r2SCAN with HSE06 band edges gives InGaP2(001) covered by Cr (remark: this method failed a lab check: a barrier's change between two contacts on one III–V crystal; this method failed a lab check: a barrier's change between two nitrides or other such compounds on Si or Ge) an electron barrier of 0.73 eV and a hole barrier of 1.00 eV.
r2SCAN+rVV10 with HSE06 band edges gives Pm-3m SrTiO3(110) on Pn-3m SiC2N4(110) a valence offset (film less substrate) of -0.35 eV and a conduction offset (film less substrate) of -2.57 eV.
DFT-r2SCAN predicts that interstitially incorporated Cl at the TiSi2(311)/Si(111) interface, TiSi2 in the C54 phase (1.3 × 10¹⁴ atoms per square centimeter) (remark: another sort of site lies lower; the contact is strongly strained; an idealized interface; this method failed its lab check) has a segregation energy (from the interior of Si) of -1.76 eV, a segregation energy (from the interior of C54-TiSi2) of -3.16 eV and a partition energy (inside C54-TiSi2 less inside Si) of 1.41 eV.
r2SCAN+rVV10 predicts that P42/mnm IrO2(101) on Fm-3m GeTe(110) has a shortest distance across of 1.82 Å and an interface dipole of 0.99 eV.
DFT-r2SCAN gives AlGaAs2(110) covered by VAu2 an interface energy of 0.86 J/m².
r2SCAN+rVV10 predicts that Ge(100) on RuAs2(101) has a work of separation of 1.80 J/m², a shortest distance across of 2.43 Å and an interface dipole of -0.36 eV.
r2SCAN+rVV10 predicts that YPt2(110) on RbPrSe2(10-14) (remark: this method failed a lab check: work of separation) has a work of separation of 1.24 J/m².
r2SCAN with HSE06 band edges gives an Al3Ga gate on a-HfSiO4 (remark: a learned potential made the glass; doubtful) a hole barrier of 4.76 eV.
r2SCAN+rVV10 gives monolayer MoSSe (Se side down) on VN(100) a unrelaxed work of separation of 0.583 J/m², a spacing of 3.003 Å, a work function of the contact of 3.775 eV and a change of vacuum level on adding the sheet of 1.047 eV.
r2SCAN with HSE06 band edges predicts that CdTe(001) covered by HfB2 (remark: this method failed a lab check: a barrier's change between two contacts on one III–V crystal; this method failed a lab check: a barrier's change between two nitrides or other such compounds on Si or Ge) has an electron barrier of 0.18 eV and a hole barrier of 1.06 eV.
r2SCAN+rVV10 gives Ti5Si3(10-10) on Bi12GeO20(110) a shortest distance across of 1.86 Å and an interface dipole of -0.10 eV.
r2SCAN+rVV10 with HSE06 band edges gives a film of CuBSe2(101) on cubic PbTiO3(110) a valence offset (film less substrate) of 2.02 eV and a conduction offset (film less substrate) of 1.65 eV.
r2SCAN+rVV10 predicts that CrB4(001) on YScO3(110) has a shortest distance across of 1.47 Å and an interface dipole of 2.58 eV.
a dielectric-dependent hybrid with spin–orbit coupling gives the SrZrxHf1−xO3 (x = 0.25)/KTaO3 heterojunction, strained to SrZr0.25Hf0.75O3 (001) a hole barrier from the first layer into the second of -0.510 eV, a calculated first layer's gap of 6.275 eV and a calculated second layer's gap of 3.557 eV.
r2SCAN+rVV10 with HSE06 band edges gives a film of cubic GeTe(100) on AlGaAs2(100) [zincblende (110)] a valence offset (film less substrate) of 0.26 eV and a conduction offset (film less substrate) of -1.21 eV.
DFT-r2SCAN predicts that Si(001) covered by Ta2Si, with Pt segregated at the interface has an interface energy of 0.98 J/m².
DFT-r2SCAN gives GaAs(001) covered by ZrSi an interface energy of 0.61 J/m².
r2SCAN+rVV10 with HSE06 band edges predicts that a film of ZnSiN2(010) on Sr2Si(100) has a valence offset (film less substrate) of -2.06 eV and a conduction offset (film less substrate) of 2.03 eV.
r2SCAN with hybrid band edges predicts that amorphous Hf0.6Si0.4O2 on GaN (remark: a learned potential made the glass) has a hole barrier of 1.315 eV.
r2SCAN+rVV10 gives BaZnO2(01-12) on Ba3In2O6(001) a work of separation of 1.04 J/m², a shortest distance across of 2.06 Å and an interface dipole of 1.33 eV.
r2SCAN+rVV10 predicts that V2O5(001) on NdCuS2(001) has a work of separation of 0.80 J/m², a shortest distance across of 2.35 Å and an interface dipole of 2.05 eV.
r2SCAN with HSE06 band edges gives Si(111) covered by TiSi2, with Sb segregated at the interface (remark: this method failed its lab check) an electron barrier of 0.35 eV and a hole barrier of 0.77 eV.
r2SCAN+rVV10 predicts that Lu(0001) on AgInTe2(110) (remark: this method failed a lab check: work of separation) has a work of separation of 2.09 J/m².
r2SCAN+rVV10 with HSE06 band edges gives the Al2SiO5(001)–Pt(001) interface an electron barrier of 4.15 eV.